First-principles data

DFT-r2SCAN predicts that CoGa2Al6 [P-1] has a formation enthalpy of -0.06 eV/atom.